Q: What does GGA-PBEsol give for the (111) surface plane of bcc iron [Im$\bar{3}$m, #229] (thickness t = 5.7 Å)?
A: The net spin moment is 2.69 μ_B/atom.